Crystal & Space group & measured & Theory & Remark & Result \\
\hline
HfTh2Te6 & P-31m & - & r2SCAN+rVV10 & - & density 7.03 g/cm³; cohesive energy 5.02 eV/atom \\
ilmenite-type TlSbO3 & R-3 & - & HSE06 & - & theoretical least direct gap 3.51 eV \\
PdCoLiF6 & P42nm & - & r2SCAN & - & density 4.56 g/cm³; energy above competing phases 20 meV/atom; cohesive energy 3.90 eV/atom \\
K2VBr2Cl4 & I4/m & - & r2SCAN+U & the magnetic order is undecided & net moment 0.11 μB/atom \\
PdBa2O3 & Immm & - & PBE & - & net moment 0.00 μB/atom \\
Sr3Ga2P4 & C2/c & - & DD-RSH-CAM with spin-orbit coupling & - & theoretical band gap 1.94 eV \\
MoTeS & Pnma & - & r2SCAN+D4 & - & volume 21.8 Å³/atom \\
CrMnLiF6 & R3 & CrMnLiF6 (trigonal, P321): density = 3.64 g/cm³ (pycnometry) & r2SCAN & - & density 3.53 g/cm³; cohesive energy 4.52 eV/atom \\
KCs4F5 & I4/m & - & r2SCAN & - & density 4.33 g/cm³; energy above competing phases 17 meV/atom; cohesive energy 3.65 eV/atom \\
HfSe3 (hafnium triselenide) & P21/m & - & r2SCAN+rVV10 & - & energy of formation -1.17 eV/atom \\
ilmenite MnCoO3 & - & - & r2SCAN+U & - & density 5.55 g/cm³; energy above competing phases -7 meV/atom \\
Cr2GeAsO8 & Imm2 & - & r2SCAN & - & net moment 0.00 μB/atom \\
NaFe3(SO4)2(OH)6 & R-3m & - & r2SCAN+rVV10 & the magnetic order is undecided & largest atomic moment 3.94 μB; magnetisation 0.23 T; lead of parallel spins over the best other order -111 meV per magnetic atom \\
YbSb2O4Cl & Pnc2 & - & r2SCAN & the magnetic order is undecided & net moment 0.12 μB/atom \\
K2Se2 & P-62m & - & DD-r2SCANH with spin-orbit coupling & - & excess of the least direct gap over the band gap by DD-r2SCANH 0.56 eV \\
Mn3Be3S2O12 & Ia-3d & - & r2SCAN+U & - & volume 8.6 Å³/atom \\
Be3Zn2Si5N10 & P1 & - & r2SCAN & - & volume 9.1 Å³/atom \\
BeB2O4 & Iba2 & - & r2SCAN+rVV10 & - & shear modulus 30 GPa; Young's modulus 76 GPa \\
V2TaFeO8 & P1 & - & r2SCAN+U & - & density 6.13 g/cm³; energy above competing phases 21 meV/atom \\
PtNaAs & P63/m & - & r2SCAN & - & volume 21.5 Å³/atom \\
ZnCsAs & P4/nmm & - & r2SCAN+rVV10 & - & net moment 0.00 μB/atom \\
BaCaBe4N4 & P4/nbm & - & r2SCAN+rVV10 & - & volume 11.8 Å³/atom \\
ZnBi2Te4 & P3m1 & - & r2SCAN+rVV10 & - & energy of formation -0.29 eV/atom \\
NaB3O5 & Cc & - & PBE & - & theoretical band gap 4.83 eV \\